formula; case; functional; remark; result
interfacial S in the Cu(111)/Ta-TaN(0001) coincidence interface (Ta-terminated TaN, WC structure type); interfacial solute density of one atom per 0.66 nm², 4:3 surface cells in coincidence at 30°, TaN side strained by -0.6% and -0.6%; r²SCAN; "not checked against measurements; an idealized interface, with no sites tried inside the TaN"; segregation energy from a substitutional site in bulk Cu (negative if bound) (most stable site) -1.02 eV
Co at the Cu(111)/3C-SiC(111) coincidence interface with Si-terminated SiC; interfacial solute density of one atom per 0.72 nm², 13:9 surface cells in coincidence at 13.9°, SiC side strained by -1.4% and -1.4%; RPBE; "not checked against measurements; an idealized interface, with no sites tried inside the SiC"; segregation energy from a substitutional site in bulk Cu (negative if bound) (most stable site) -0.40 eV
fcc Cu Σ3(111)[1-10] symmetrical tilt grain boundary with Ti solute; one solute per 0.66 nm² of boundary area; GGA-PBEsol; the same calculation in r2SCAN missed its lab check; segregation energy from a substitutional site in bulk Cu (negative if bound) (most stable site) 0.02 eV
aluminum segregated at the Cu(111)∥N-terminated wz-AlN(000-1) coincidence interface; lowest-energy interstitial position, area per solute 0.72 nm², commensurate at 13:9 surface cells, twist angle of 13.9°, in-plane strains of -2.2% and -2.2% in AlN; r²SCAN; "not checked against measurements; an idealized interface, with no sites tried inside the AlN"; segregation energy from a substitutional site in bulk Cu (negative if bound) -0.32 eV
Ru segregant at the N-terminated Cu(111)/TiN(111) coincidence interface; interfacial solute density of one atom per 0.66 nm², 4:3 surface cells in coincidence at 30°, TiN side strained by -2.4% and -2.4%; GGA-PBEsol; "not checked against measurements; an idealized interface, with no sites tried inside the TiN; the two sides sheared, so it depends on the coverage"; segregation energy from a substitutional site in bulk Cu (negative if bound) (most stable site) -0.20 eV
Ag segregated to the coincidence interface between Cu(111) and Ti(0001); one impurity atom per 0.66 nm², near-coincidence match of 4:3 surface cells, in-plane rotation 30°, misfit accommodated by straining the titanium -0.6% and -0.6%; r²SCAN; "not checked against measurements; an idealized interface, with no sites tried inside the Ti"; segregation energy from a substitutional site in bulk Cu (negative if bound) (most stable site) -0.07 eV
Ru at the coincidence interface of Cu(111) with bcc Ta(110); substituting on the most compressed Cu site, one solute atom per 0.78 nm², matched at 14:10 surface cells, rotated by 10.2°, Ta strained by 3.1% and -2.7%; r²SCAN; "not checked against measurements; an idealized interface, with no sites tried inside the Ta"; segregation energy from a substitutional site in bulk Cu (negative if bound) 0.06 eV
Mg at the coincidence interface of Cu(111) with O-terminated α-quartz SiO2(0001); one solute atom per 0.66 nm², matched at 4:1 surface cells, rotated by 0°, SiO2 strained by 2.8% and 2.8%; GGA-PBEsol; "not checked against measurements; an idealized interface, with no sites tried inside the SiO2"; segregation energy from a substitutional site in bulk Cu (negative if bound) (most stable site) -3.00 eV
Si segregated to the coincidence interface between Cu(111) and Ru(0001); one impurity atom per 0.72 nm², near-coincidence match of 13:12 surface cells, in-plane rotation 16.1°, misfit accommodated by straining the ruthenium -2.7% and -2.7%; RPBE; "not checked against measurements; an idealized interface, with no sites tried inside the Ru"; segregation energy from a substitutional site in bulk Cu (negative if bound) (most stable site) -0.51 eV